Simulation summary

At the LAK on r2SCAN geometries level, a Ga atom (neighbours O at 1.82, 1.84, 1.85 and 1.85 Å; nearest metal In at 3.03 Å; 4.74 Å from the defect) at an O vacancy with one H 2.3 Å away (charge 0; as H on metal; the missing O was bonded to 1 Ga and 2 Zn; the metals nearest to the vacant site are Ga at 1.6 Å, Zn at 2.0 Å, Zn at 2.7 Å, Ga at 3.0 Å and Ga at 3.7 Å) in amorphous InGaZnO4 of low density (5.53 g/cm³) (remark: a learned potential made the glass; the structure isn't a minimum in HSE06; it may ionize in a larger cell; this form is never the stable one in HSE06) shows a net s spin on the atom (in its PAW sphere) of 0.003 electrons, a net p spin on the atom (in its PAW sphere) of 0.002 electrons and a net d spin on the atom (in its PAW sphere) of 0.001 electrons.
According to r²SCAN, an In atom (neighbours O at 2.16, 2.17, 2.18, 2.20, 2.22 and 2.28 Å; nearest metal Ga at 3.24 Å; 5.4 Å from the defect) at an O vacancy holding one H (charge 0; as H on metal; the missing O was bonded to 2 In and 2 Ga; nearest metals Ga at 2.0 Å, Ga at 2.0 Å, In at 2.5 Å, In at 2.5 Å and In at 3.5 Å) in amorphous In-Ga-Zn oxide (In:Ga:Zn = 2:3:1) (remark: a learned potential made the glass; this form is never the stable one in HSE06) has a net s spin on the atom (in its PAW sphere) of 0.004 electrons, a net p spin on the atom (in its PAW sphere) of 0.002 electrons and a net d spin on the atom (in its PAW sphere) of 0.001 electrons.